Computed values

amorphous Al2O3 sandwiched between TaN(001) electrodes with 4.8 additional O atoms/nm², Ta atom (bonded to 1 O at 2.02 Å and 5 N at 2.14 to 2.34 Å; bonded to the added O; 4.3 Å into the electrode from the electrode's other outer plane) at interstitial O (3.3 Å into the electrode from the electrode's outer plane) in a stack by DFT (r2SCAN) (remark: one small model of the interface; the stack has a lower, rebuilt form; includes a wider rearrangement of the stack) → q_Bader(Ta) in the ground state 1.78 e
the reaction Rh(EtCp)(chd)* → Rh(chd)* + (EtCp)* on Rh(111) precovered with 10.2 H per nm², 1.57 nm² cell, chd: 1,3-cyclohexadiene by harmonic transition-state theory on optB88-vdW//rev-vdW-DF2 (remark: the same calculation in rev-vdW-DF2 missed its lab check on clean surfaces' barriers; any barrier to entering the layer is left out; DFT didn't follow the whole path; the saddle is mainly another motion than the bond's breaking; may be too fast, as any rise to the separated fragments isn't counted) → base-10 logarithm of the reaction probability per incident gas molecule at 300 °C, if not blocked by the layer 0.0
monoclinic zirconium(IV) oxide (P2_1/c, monoclinic), O-site N neighboring O-site C (NO–CO), charge 0, spin 1/2, on the O site with 4 Zr at a mean 2.21 Å and the O site with 3 Zr at a mean 2.09 Å, about C1 symmetry, nucleus: N with 1 C at 1.41 Å and 3 Zr at 2.11 to 2.56 Å, part of the defect and with the most spin by r²SCAN on HSE06 geometries (remark: this charge is never the stable one) → ¹⁴N nuclear quadrupole coupling constant -2.64 MHz, net unpaired spin inside the atomic Voronoi polyhedron 0.344 electrons
amorphous indium-zinc oxide (5:1 In:Zn), O atom (bonded to 4 In at 2.08 to 2.21 Å), undefected host, quenched structure no. 7 by r²SCAN with semicore states (remark: such values missed their lab check; a learned potential made the glass) → ¹⁷O QCC (C_Q) -1.54 MHz
amorphous In-Ga-Zn oxide (In:Ga:Zn = 5:1:3), O atom (bonded to 2 In and 1 Ga; 3.28 Å from the defect) at an O vacancy (charge +2; the missing O was bonded to 2 In and 2 Zn; nearest metals Zn at 2.4 Å, In at 2.6 Å, Zn at 2.6 Å, In at 2.7 Å and In at 3.3 Å) by DFT (r2SCAN) (remark: such values missed their lab check; a learned potential made the glass; includes a lasting rearrangement of the glass) → ¹⁷O QCC (C_Q) 3.92 MHz, EFG tensor asymmetry 0.33
third transition structure of acid hydrolysis by H3O⁺ of the Si-N bond of SiF3-N(SiH3)2 (silicon nitride cluster model) in water, 2 further explicit waters, etchant at 1 mol/L, associative path; at this point: H transfer by ωB97M-V/SMD//B3LYP-D4 → WBI of the Si–N bond to the leaving group 0.45, IAO partial charge of the central Si 2.02 e, leaving-nitrogen IAO charge -1.09 e
the reaction HCOOH* → HCOO* + H* on Mo(110) precovered with 2.3 (EtCp) per nm², 1.75 nm² cell by RPBE//rev-vdW-DF2 (remark: any barrier to entering the layer is left out) → transition-state energy relative to the gas-phase reactant 0.01 eV
amorphous gallium-zinc oxide (5:1 Ga:Zn), O atom (bonded to 2 Ga and 1 Zn; 2.61 Å from the defect) at interstitial H (charge -1; as H on metal; nearest metals Ga at 1.5 Å, Zn at 2.1 Å, Ga at 2.5 Å, Ga at 2.8 Å and Ga at 2.9 Å) by DFT (r2SCAN) (remark: not checked against measurements; a learned potential made the glass; usually not the lowest form at this charge; without the cell's charged background, about 0.2 eV higher per unit of positive charge; with the core hole its sign may differ) → O 1s BE shift (initial state only) vs. mean O BE of the defect-free film -0.50 eV, O 1s BE shift (initial state only, same atom, defective minus pristine) 0.05 eV
alpha-aluminum(III) oxide, O vacancy neighboring O-site C (VO–CO), total magnetic moment 1 μB for q = -1 and 0 μB for q = -2, metastable configuration at q = -2 by HISS (remark: such values missed their lab check) → E(q = -1, R_eq of q = -2) − E(q = -1, R_eq of q = -1) 1.32 eV, Huang–Rhys factor in charge state -1, starting from the geometry of charge state -2 24, 1D effective phonon energy ħΩ, charge -1, -1/-2 CCD 46 meV, E(q = -2, R_eq of q = -1) − E(q = -2, R_eq of q = -2) 1.55 eV, Huang–Rhys factor in charge state -2, starting from the geometry of charge state -1 28, 1D effective phonon energy ħΩ, charge -2, -1/-2 CCD 46 meV
Si (elemental silicon), substitutional Zn atom neighboring a substitutional Te atom (ZnSi–TeSi), most favourable atomic arrangement for each defect charge by DD-r²SCAN → lowest principal value of the elastic dipole tensor for q = +1, E_F = E_VBM (positive = expansive) 4.6 eV, second-largest principal value of the elastic dipole tensor P_ij at q = +1 with the Fermi level at the valence band edge (positive sign for expansion) 10.6 eV, elastic dipole tensor, max. principal value (q = +1, E_F at VBM, > 0 for expansion) 11.8 eV
near-interfacial V_O in model 2 of an amorphous HfO2/SiO2 bilayer, both layers amorphous, 0.3 Å deep in a-HfO2, measured from interface 1 by TASK (remark: one site in one model; a metastable level in HSE06; a lower structure may be missing; the same calculation in HSE06 missed its lab check) → defect level (+2/+1) above E_V of a-HfO2 4.33 eV
substitutional F on one S site with an adjacent S vacancy on the opposite side of free-standing monolayer 2H-WS2 by rev-vdW-DF2 (remark: the same atoms are lower as another defect; such values missed their lab check) → (+1/0) defect level above the top of the valence band 0.72 eV, (+1/0) defect level below the bottom of the conduction band 1.14 eV, ε(+1/0) − E_vac -5.21 eV, (0/-1) defect level above the top of the valence band 1.69 eV, (0/-1) defect level below the bottom of the conduction band 0.17 eV, ε(0/-1) − E_vac -4.24 eV
hexagonal CdSe (cadmium(II) selenide) (P6_3mc, hexagonal), Br replacing Se at the I_2 fault, (0001) plane,, net charge +1 e by PBEsol on rescaled r²SCAN geometries (VASP) (remark: not checked against measurements; uncertain by about 0.01 eV from the potential step across the fault) → dopant segregation energy at the site closest to the fault plane, taken from the side of the polar fault with the lower dopant energy, negative values meaning segregation is favored 0.025 eV, minimum segregation energy over sites near the planar fault, for the side of the polar fault on which the defect has the lower energy, negative if bound to the fault 0.003 eV
S-substituted GaSb (F-43m, 3.12% S occupancy on the Sb site, 5.5×10²⁰ cm⁻³), ordered neutral dopants, r2SCAN+rVV10 lattice parameters of the pristine host, spin-orbit coupling neglected by DFT (r2SCAN) (remark: not checked against measurements; the sampled k-points may miss some valleys) → electron Fermi energy (E_F − E_c) with the donors replaced by host atoms and their electrons compensated by jellium 0.539 eV
amorphous indium gallium zinc oxide (In:Ga:Zn = 1:1:2 in atomic ratio) with interstitial oxygen, averaged over sites by HISS (remark: a learned potential made the glass; not checked against measurements; it may sooner change its charge at some sites; a lower hop is often missed) → lowest single-hop barrier (charge -2, the spare oxide ion moves on) 0.96 eV
the reaction CH2C(CH)CH* → CH2CCH* + CH* on Al/Ru-terminated RuAl(110) by optB88-vdW//rev-vdW-DF2 (remark: not checked against measurements) → reaction energy relative to isolated adsorbed species, without coadsorbate interactions -0.73 eV
β-Si3N4(0001) with 6.0 OH and 6.0 NH per nm², ordered monolayer of the aminosilane C10H12F5NSi (O-H* + R-SiMe2(NMe2) → O-SiMe2R* + HNMe2, R = pentafluorophenyl), 2 molecules per nm², 1 per cell by BEEF-vdW on rev-vdW-DF2 geometries (remark: not checked against measurements; the uncoated surface has a lower, rebuilt form) → monolayer formation energy per molecule from the uncoated substrate and the vapor (negative values favorable) -1.13 eV
Al(N(CH3)2)(C2H5)* on D0₂₃-ZrAl3(110) (Al-terminated) by rev-vdW-DF2 → minimum adsorbate–surface Al–Zr distance 2.83 Å, shortest bond between an Al atom of the adsorbate and an Al atom of the surface 2.86 Å, minimum adsorbate–surface N–Al distance 2.00 Å, d_Al–C of the adsorbed species 2.00 Å, C–C bond distance in the adsorbate 1.54 Å, d_Al–N of the adsorbed species 1.99 Å
gas-phase protolysis Ni(CH2CHCH2)Cp + CH3CH(CH3)OH → Ni(CH3CH(CH3)O)Cp + CH3CHCH2 by transition-state theory with Eckart tunneling on PW6B95-D3(BJ)//ωB97X-D3(BJ) (remark: the same calculation in ωB97M-V missed its lab check on rates; needs a change of spin, so may be far slower; another path, which needs no crossing of spins, may set the rate) → log10 k (k in cm³ molecule⁻¹ s⁻¹, 100 °C, triplet path, high-pressure limit) -22.6, log10 k (k in cm³ molecule⁻¹ s⁻¹, 200 °C, triplet path, high-pressure limit) -21.1, log10 k (k in cm³ molecule⁻¹ s⁻¹, 300 °C, triplet path, high-pressure limit) -20.0, log10 k (k in cm³ molecule⁻¹ s⁻¹, 400 °C, triplet path, high-pressure limit) -19.1
Nb at the Ru(0001)/β-Si3N4(0001) coincidence interface, most stable solute position, Γ = 1/1.58 atoms/nm², 25:3 interface supercell, twisted by 30°, Si3N4 lattice strained 2.6% and 2.6% by DFT (r2SCAN) (remark: an idealized interface, with no sites tried inside the Si3N4) → nearest N neighbour distance from the Nb solute 2.07 Å, nearest Ru neighbour distance from the Nb solute 2.67 Å, Bader charge on the Nb solute atom 1.49 e, local magnetic moment of the Nb solute from Hirshfeld analysis 0.00 μB, Voronoi volume of the Nb solute 15.2 Å³
the reaction Ti(CH3)2Cp2* → Ti(CH3)2(Cp)* + (Cp)* on Si-terminated C54-TiSi2(111) precovered with 2.8 (Cp) per nm², 1.82 nm² cell by harmonic transition-state theory on RPBE//rev-vdW-DF2 (remark: may be too fast, as any rise to the separated fragments isn't counted; the reactant is unbound in this method, so this means little) → log10 k_f(200 °C) in s⁻¹ -17.0, log10 k_f(300 °C) in s⁻¹ -11.9, log10 k_f(400 °C) in s⁻¹ -8.3
amorphous indium-gallium oxide (1:5 In:Ga), O atom (bonded to 3 Ga at 1.84 to 1.89 Å) (the 2nd highest in coupling of 3 such), undefected host, quenched structure no. 6 by r²SCAN with semicore states (remark: such values missed their lab check; a learned potential made the glass) → ¹⁷O QCC (C_Q) 5.31 MHz
monoclinic hafnium(IV) oxide (P2_1/c, monoclinic), Hf-site Nb neighboring O-site C (NbHf–CO), charge -2, spin 1/2, on the O site with 4 Hf at a mean 2.20 Å, about C1 symmetry, nucleus: O with 3 Hf at 2.12 to 2.14 Å and 1 Nb at 2.36 Å, 2.36 Å from the atom with the most spin by hybrid DFT (HSE06) → ¹⁷O hyperfine coupling (A_xx + A_yy + A_zz)/3 -6.80 MHz, ¹⁷O anisotropic hfi parameter (A∥ − a)/2 -2.12 MHz, ¹⁷O C_Q -0.68 MHz, asymmetry parameter of the electric-field-gradient (EFG) tensor 0.65, net unpaired spin inside the atomic Voronoi polyhedron 0.018 electrons, net s-electron spin within the atom's projector augmented-wave sphere 0.001 electrons
hydrolytic cleavage of the Si-O linkage of Si(CH2OH)(OH)2-OSiH3 by water, assisted by H3PO4(aq) (cluster model, low-k film or silane monolayer), microsolvated by 3 extra waters, 1 mol/L etchant, associative route by ωB97M-V/C-PCM//B3LYP-D4 (remark: this method missed its lab check) → maximum Gibbs energy rise from the reactants or any minimum to a later transition state at 25 °C 77.4 kJ mol⁻¹, common logarithm of the transition-state theory (TST) rate per bond per second in 1 molar etchant at 25 °C -0.8